slab model of the orthorhombic Pca21 ZrO2 (010) surface (free-standing, 6 cation layers), 2×1 surface cell, polar axis c, bare, 1 La on the Zr sublattice and 1 interstitial H per 54 Å² cell, dopants one cation layer beneath the surface by r2SCAN on r2SCAN+rVV10 geometries (remark: not checked against measurements) -> solution energy relative to hexagonal La2O3, H2O and monoclinic ZrO2 -0.934 eV per La, dopant-induced shift in the vacuum-level step ΔE_vac (dopant side minus far side) -0.07 eV
slab model of the orthorhombic Pca21 Hf0.5Zr0.5O2 (010) surface (free-standing, 6 cation layers), polar axis c, Hf and Zr in alternate planes, 2×1 cell, bare, doped with 1 La for Hf and 1 interstitial H per 53 Å² cell, dopants in the second cation layer by r2SCAN+rVV10 (remark: not checked against measurements) -> solution energy relative to hexagonal La2O3, H2O and monoclinic HfO2 -0.995 eV per La, dopant-induced shift in the vacuum-level step ΔE_vac (dopant side minus far side) -0.04 eV